Computed values

* a-InGaZnO₄ at a low density of 5.53 g/cm³, O atom (bonded to 4 In; 3.59 Å from the defect) at an O vacancy holding one H (charge +1; as H on metal; the missing O was bonded to 2 In and 1 Zn; nearest metals In at 2.1 Å, In at 2.1 Å, Zn at 2.7 Å, Zn at 3.6 Å and Zn at 3.6 Å): DFT (r2SCAN) (remark: not checked against measurements; a learned potential made the glass; without the cell's charged background, about 0.2 eV higher per unit of positive charge; with the core hole its sign may differ) initial-state ΔBE(O 1s) vs. the O mean in the defect-free film 0.01 eV, initial-state O 1s core-level binding energy shift relative to the same atom in the defect-free structure 0.10 eV
* La-doped rutile TiO₂ with 2 La replacing Ti and 1 O vacancy per 8 formula units, minimum-energy arrangement among those tried, (001) film, biaxial in-plane strain = 0%, P1, ideal rutile coordinate system with a ≤ b: r2SCAN+rVV10 (remark: not checked against measurements; the rutile cell is partly reconstructed; undoped rutile TiO2 comes out much too soft; includes local shifts around the defects) avg. Ti polar shift ∥ a 0.028 Å, average Ti polar off-centering along b 0.021 Å, c component of the average Ti polar displacement 0.057 Å, ionic polarization calculated from formal charges 8.8 μC/cm2
* 3C-SiC (space group F-43m), vacancy of Si, net spin 1 μB at charge +1 and 0 μB at charge 0: DD-r2SCAN (remark: the same atoms are lower as another defect; may be a broken-symmetry spin state; the spin is unsure; from an extrapolated curve; such barriers missed their lab check, and real ones can be far lower) hole capture barrier E_b (classical, CCD, initial charge state q = 0) 0.01 eV, Marcus hole-capture barrier, q = 0 0.02 eV
* adsorbate-free Ir (111) facet, surface Ir atom (bonded to 9 Ir, and to Cl of the adsorbate; 0.1 Å above the adsorbate-free surface's top heavy atom; one of 2 alike) beside intact adsorbed ZrCl4, adsorption density 0.98 nm⁻²: PBEsol ΔSCF on r2SCAN+rVV10 geometries (remark: its lab check passed, but had no case like this) E_B(Ir 4f7/2) (E_F = 0, calibrated to one experimental line) 60.58 eV, XPS chemical shift of Ir 4f7/2 from the substrate component -0.23 eV
* isolated neutral S–Re atom pair, lowest state identified, spin-unrestricted SCF: scalar-relativistic r2SCAN ⟨S²⟩(R = 0.6 Å) 3.75, ⟨S²⟩(R = 0.7 Å) 3.76, ⟨S²⟩(R = 0.8 Å) 3.76, ⟨S²⟩(R = 0.9 Å) 0.76, ⟨S²⟩(R = 1 Å) 0.77, ⟨S²⟩(R = 1.1 Å) 0.75
* transition state of the gas-phase protolysis RuCp2 + N2H4 → Ru(NH2NH)Cp + CpH, singlet reaction channel: ωB97X-D3(BJ) length of the forming H–C bond 1.40 Å, Mayer bond order of the incipient H···C bond 0.54
* W at the Σ5 (310)[001] symmetric tilt grain boundary in bcc Mo, substituting for Mo, 1.27 solute atoms per nm²: LAK + Landauer transport (remark: the same calculation in r2SCAN missed its lab check on pure metals' clean boundaries; the solute hardly binds there; the solute's site lies off the boundary plane; may not be converged) change in specific resistance relative to the clean grain boundary 0.007 fΩ m², resistance–area product (RA) 0.710 fΩ m², electron reflection coefficient R (mean) 45.6 %, areal Landauer conductance 0.6430 ×10¹⁵ S/m²
* monoclinic HfO2 (space group P21/c), interstitial Co: r2SCAN with HSE06 band edges (remark: a lower state may be missing; less sure for a partly filled d or f shell; an unsure finite-size correction; the host's gap may be too narrow) transition level ε(+2/+3) measured from the VBM 1.22 eV, transition level ε(+2/+3) measured down from the CBM 4.47 eV
* bare α-Al₂O₃ (0001) substrate, surface Al atom (bonded to 3 O, and to Cl of the adsorbate; 0.5 Å above the adsorbate-free surface's top heavy atom) beside the adsorbed product of the step HfCl4 → HfCl3* + Cl*, adsorption density 0.73 nm⁻²: r2SCAN on r2SCAN+rVV10 geometries (remark: the product may have lower forms) net Bader charge of the aluminum atom in the ground state 2.47 e, atoms-in-molecules (AIM) charge on Al with the core vacancy present and its charge counted 2.90 e
* NbSi₂ (niobium disilicide) (space group P6₂22), Clᵢ: DFT (r2SCAN) (remark: a host atom left its site as it relaxed; another form has nearly the same energy) relaxation volume V_rel calculated with a supercell of 243 lattice sites 24.2 Å^3, distance from the point-defect atom to the closest silicon atom 2.26 Å, Q_Bader(Cl), defect atom -0.94 e
* gas-phase reaction SiH3(iBu) → SiH3 + iBu: a collision-limit estimate on r2SCAN-D4//PBE0-D3(BJ) (remark: not checked against measurements) upper limit of log10 k∞ (k∞ in s⁻¹) at 200 °C -16.7, upper limit of log10 k∞ (k∞ in s⁻¹) at 300 °C -10.4, upper limit of log10 k∞ (k∞ in s⁻¹) at 400 °C -6.1
* sinoite (disilicon dinitride oxide), nearest-neighbor Al(Si)–V(O) pair, q = +1: DFT (r2SCAN) (remark: such values missed their lab check) N 1s binding energy shift from the defect-free crystal in the initial-state approximation, for one atom 2.1 Å from the defect centre (lower value of 2 site types at this distance) 0.14 eV, initial-state N 1s core-level binding energy shift relative to the pristine crystal, averaged over 2 atoms at 2.1 Å from the defect center (higher value of 2 inequivalent site types at that distance) 0.22 eV, N 1s initial-state CLS (binding-energy scale, perfect-crystal reference) of one atom at a distance of 3.2 Å from the defect centre 0.48 eV, N 1s initial-state CLS (binding-energy scale, perfect-crystal reference) of one atom at a distance of 3.4 Å from the defect centre 0.40 eV, initial-state E_B(defective) − E_B(pristine) for N 1s, averaged over 2 atoms 3.5 Å from the defect center 1.63 eV, N 1s initial-state CLS (binding-energy scale, perfect-crystal reference) of one atom at a distance of 3.8 Å from the defect centre 1.76 eV
* H transfer from adsorbed acac to the Cu(111) surface to form adsorbed CH₃C(O)CHC(CH₂)O, acac: acetylacetonate: optB88-vdW//rev-vdW-DF2 (remark: not checked against measurements) reaction energy at infinite separation of the adsorbed species 0.57 eV
* the reaction CH2OH* → HCHO* + H* on Rh(211): harmonic transition-state theory on r2SCAN+rVV10//rev-vdW-DF2 (remark: the same calculation in rev-vdW-DF2 missed its lab check on barriers; the slab's lower magnetic state isn't used) log10 k_fwd (s⁻¹) at 200 °C 8.2, log10 k_fwd (s⁻¹) at 300 °C 9.0, log10 k_fwd (s⁻¹) at 400 °C 9.6, lg(k_rev/s⁻¹) at 300 °C, site-normalised, unit coverages 5.1
* the reaction Ti(N(CH3)2)3(NH2)(Cp)* → Ti(N(CH3)2)3(Cp)* + NH2* on N/Ti-terminated TiN(100): RPBE//rev-vdW-DF2 (remark: this method puts whole depositions too far uphill) reaction energy at infinite separation of the adsorbed species -0.89 eV
* gaseous MnMe2, name: dimethylmanganese: ωB97M-V without VV10//ωB97X-D3(BJ) μ 0.02 D
* fcc Cu(001) / Si-terminated C11b MoSi2(001) junction, bottom layer named first, 8:5 surface-cell coincidence, residual strain ≤ 0.1%, close-packed rows at 18° to those of the preceding crystal: RPBE (remark: the same calculation in r2SCAN missed its lab check; an idealized interface) work of adhesion between lower Cu and upper MoSi₂ 2.26 J/m²
* otherwise hydrogen-terminated Si(110) surface, reaction CH3* + H* → CH4(g) (recombinative desorption) at two top atoms that surface each other across a trough (Si-CH3 and Si-H), slab model with a 1.25 nm² lateral cell: transition-state theory on r2SCAN+rVV10 (remark: this method missed its lab check on barriers) lg(k/s⁻¹), path start → TS, at 400 °C -8.3, lg(k/s⁻¹), path start → TS, at 600 °C -3.3, lg(k/s⁻¹), path start → TS, at 800 °C -0.2, lg(k/s⁻¹), path start → TS, at 1000 °C 1.9
* La₁₀Si₈O₃ (space group P6/mmm), structure optimized with r2SCAN: PBEsol + Boltzmann transport with a constant mean free path (remark: the same calculation in r2SCAN missed its lab check) ordinary R_H (B ∥ a, B → 0, 295 K) -1.93 ×10⁻¹⁰ m³/C, ordinary Hall coefficient R_0 in the low-field limit (T = 295 K, H ∥ c, negative for electrons) 0.786 ×10⁻¹⁰ m³/C, ordinary ⟨R_H⟩ (295 K, B → 0, orientation average) -1.02 ×10⁻¹⁰ m³/C
* gas-phase reaction Y(Me-amd)3 + H2O → Y(OH)(Me-amd)2 + HMe-amd, Me-amd: N,N'-dimethylacetamidinato: transition-state theory on PBE0-D3(BJ) (remark: not checked against measurements; the saddle lies below the separated products; the reactants first form a complex; the barrier from the reactants' complex may be much higher) log10 of the pseudo-first-order rate constant in s⁻¹ at 100 Pa of co-reactant and 200 °C 6.7, log10 of the pseudo-first-order rate constant in s⁻¹ at 100 Pa of co-reactant and 300 °C 6.8, log10 of the pseudo-first-order rate constant in s⁻¹ at 100 Pa of co-reactant and 400 °C 6.0
* e + WO(OH) → O + W(OH)+ + 2e (dissociative ionization, gas phase): r2SCAN-D4//ωB97X-D3(BJ) (remark: not checked against measurements) minimum energy thermochemically required for the reaction at 0 K 15.18 eV
* gas-phase reaction [CaI2]2 → 2 CaI2: a collision-limit estimate on CCSD(T)//PBE0-D3(BJ) (remark: not checked against measurements) upper limit of log10 k∞ (k∞ in s⁻¹) at 200 °C -4.2, upper limit of log10 k∞ (k∞ in s⁻¹) at 300 °C -0.4, upper limit of log10 k∞ (k∞ in s⁻¹) at 400 °C 2.3
* gaseous WOCl4, name: tetrachlorooxotungsten: PBE0-D3(BJ)//ωB97X-D3(BJ) (remark: not checked against measurements) vertical ionisation energy (VIE) 10.79 eV, adiabatic ionization energy 10.24 eV, vertical EA 3.37 eV, adiabatic electron affinity E_ea 3.57 eV, vertical detachment energy (VDE) of the anion 3.80 eV
* splitting of surface-bound CHCCH into surface-bound CHCC and one hydrogen adatom on the molybdenum/silicon-terminated (110) face of tetragonal MoSi₂: RPBE//rev-vdW-DF2 (remark: a much lower path may exist) activation energy from the adsorbed reactant 1.70 eV
* In-As bond oxidation in an aqueous medium with Cl₂ as the oxidizing agent (InAs represented by an In(OH)₂(H₂O)-AsH₂ cluster), 3 additional explicit water molecules, 1 M etchant, stepwise oxidation: ωB97M-V/SMD//B3LYP-D4 (remark: this method missed its lab check; the metal has fewer neighbors than in many solids, so may react far more easily than its film; the metal may hold too few waters; ωB97M-V's barriers on metals are below measured ones) gas-phase electronic contribution to ΔG‡ at 25 °C -121.6 kJ mol⁻¹, continuum solvation component of the Gibbs free energy barrier at 25 °C 76.9 kJ mol⁻¹, zero-point energy contribution to the Gibbs free energy of activation at 25 °C 13.4 kJ mol⁻¹, thermal enthalpy term in the activation free energy at 25 °C -5.6 kJ mol⁻¹, −TΔS contribution to ΔG‡ at 25 °C 68.0 kJ mol⁻¹
* non-crystalline In–Ga–Zn oxide with [In]:[Ga]:[Zn] = 4:1:1, In atom (bonded to 5 O; 2.59 Å from the defect) at interstitial H (charge +1; as a hydroxyl; nearest metals In at 2.6 Å, In at 2.6 Å, In at 2.7 Å, In at 3.2 Å and In at 3.5 Å): HSE06 on r2SCAN geometries (remark: such values missed their lab check, which had only other elements; a learned potential made the glass; the structure isn't a minimum in HSE06) ¹¹⁵In NQCC (C_Q) 279 MHz
* densified amorphous SiO2, one Kr atom, at one cell's bottleneck, in a ring of 7 Si and 7 O atoms, centred 1.91 Å from the nearest atom of the undisturbed glass, closest contact Kr to O 2.63 Å: r2SCAN on r2SCAN+rVV10 geometries (remark: not checked against measurements; the glass is a bond-switching model) permeation barrier (highest point on the lowest-barrier path through the glass, relative to the free gas) 3.44 eV, diffusion barrier (highest point on the lowest-barrier path through the glass, relative to the lowest-energy site) 2.88 eV
* TaC (space group Fm-3m), randomly placed Si atoms on Ta sites, 2.9 per 100 lattice sites, or 6% of the Ta sites: r2SCAN on PBEsol geometries g(E_F), electronic density of states per atom at the Fermi level 0.26 states/(eV atom)
* bare (110) face of tungsten, aniline adsorbed, 1.13 nm² periodic slab, gas held at 10 Pa: transition-state theory on optB88-vdW//r2SCAN+rVV10 (remark: not checked against measurements) log10 θ_mol,eq (fractional, non-reactive) at 250 °C 0.0
* Fe:Hf₀.₅Zr₀.₅O₂ in the antipolar Pbca phase, 6.25 cation% Fe, with compensating V_O on 1.56% of O sites, fully relaxed, single Hf₁₅Zr₁₅Fe₂O₆₃ SQS: r2SCAN+rVV10 (remark: not checked against measurements) minimum pseudocubic lattice parameter 5.006 Å, intermediate axis length of the pseudocubic unit cell 5.068 Å, longest cell edge in the pseudocubic setting 5.221 Å
* bare (0001) face of ruthenium, reaction Ti(NMe2)4 → C8H23N4Ti* + H* (by C-H scission; Ti(NMe2)4 = tetrakis(dimethylamido)titanium) at a full inhibitor layer of acetylacetone (enol) (bound by Hacac → C5H7O2* + ½ H2; 2.5 per nm²), less one molecule per cell,, 1.57 nm² periodic slab, gas held at 10 Pa: transition-state theory on rev-vdW-DF2//r2SCAN+rVV10 (remark: not checked against measurements; assumes that the H is carried off; with estimated vibrations) log10 of the net rate per site in s⁻¹ at 150 °C, ignoring competing reactions -2.1, log10 of the net rate per site in s⁻¹ at 250 °C, ignoring competing reactions -3.0, log10 of the net rate per site in s⁻¹ at 350 °C, ignoring competing reactions -3.6
* zinc-blende InP (space group F-43m), interstitial P, charge +2, spin 1/2, about C3v symmetry, nucleus: In with 4 P at 2.55 to 2.57 Å, 5.76 Å from the atom with the most spin: PBEsol on HSE06 geometries (remark: this charge is never the stable one) Voronoi spin population of the atom 0.012 electrons